{"compound": "TiN", "space_group": "Fm-3m", "system": "ordered alloy with Si on 1 of 8 Ti sites, neutral Ti7SiN8 cell of symmetry Fm-3m, in tension along [100], other stresses relaxed", "method": "DFT-r2SCAN", "remark": "past the peak, where the crystal may have given way", "Ti-N bond length (most elongated bond of this type) under a tensile strain of 14.1% [Å]": 2.896}